DFT results

| compound | space group | case | method | remark | energy cost of switching to parallel (ferromagnetic) alignment of the moments [eV] |
|---|---|---|---|---|---|
| CuAl$_2$ | I4/mcm, #140 | complex of two manganese atoms replacing two copper atoms, θ structure, 96-site cell, d = 4.31 Å (ideal site spacing 4.24 Å), 2 host atoms neighbouring both, moments antiparallel | r2SCAN meta-GGA | not checked against measurements; the functionals find different magnetic states | 0.044 |